When Cs2SnCl2At2 (space group I4/mmm) is calculated with DFT (r2SCAN), the hole mass (harmonic mean over directions) is 0.330 m_e.